At the rev-vdW-DF2 level, Ga_Si in Mo3Si(110) (Si termination, depth 3.2 Å) shows a height of Ga above the clean surface's top atoms of -3.22 Å, a displacement of Ga from the lattice site of 0.01 Å, a distance from Ga to the nearest Mo of 2.67 Å, a Bader charge of Ga of -0.23 e and a largest displacement of a host atom of 0.04 Å. At the r²SCAN on r²SCAN+rVV10 geometries level, a free-standing (0001) film of 4 cation layers cut from wurtzite (P63mc) AlN (2×2 cell, with 3 × (OH⁻ added on the positive face and H⁺ added on the negative face) per 33 Å² cell) (remark: not checked against measurements) shows a surface energy (mean of both faces, relative to the crystal and free H2O at 0 K) of -0.18 J/m2 and an energy relative to the bulk wurtzite (P63mc) phase and free H2O at 0 K of -45.9 meV per cation. At the optB88-vdW//rev-vdW-DF2 level, the loss of one H atom from adsorbed CH3CH2CHC to the Al/Rh-terminated RhAl(110) surface, leaving CH3CHCHC* and H* (remark: not checked against measurements) shows a reaction energy (each species adsorbed separately) of 0.22 eV. At the r2SCAN meta-GGA level, silicon carbide (space group No. 186) (4H structure, (10-10) plane under equal biaxial tensile strain, unconstrained out of plane) (remark: not checked against measurements; in r2SCAN an instability sets in before the peak) shows an ideal biaxial strength (first peak of the true stress) of 47.1 GPa, an engineering biaxial strain at the peak stress of 18 % and a ratio of the ideal strength to the biaxial modulus of 0.081.